Calculated properties

Sr4SbNTe [Cmcm]; r²SCAN+rVV10 shifted to the HSE06 gap; long-wavelength refractive index: 2.56; ε∞: 6.57; n at 589 nm: 3.00; optical anisotropy Δn in the long-wavelength limit: 0.053; birefringence Δn at 589 nm: 0.220; direct optical absorption onset E_onset at 1 μm⁻¹: 1.98 eV
Rh6ZnAs4 [P-6m2]; DFT-r2SCAN; ΔHf: -0.46 eV/atom
C6H8Br2Cl4N4Pd [C2/c]; r²SCAN+rVV10; ⟨V_Bader⟩(Pd): 22.2 Å³; ⟨V_Bader⟩(C): 9.4 Å³; ⟨V_Bader⟩(N): 13.9 Å³; ⟨V_Bader⟩(H): 4.0 Å³; ⟨V_Bader⟩(Br): 35.8 Å³; ⟨V_Bader⟩(Cl): 31.1 Å³
LaNi3Au2 [P6/mmm]; DFT-r2SCAN; density of states at the Fermi energy: 0.72 per eV per atom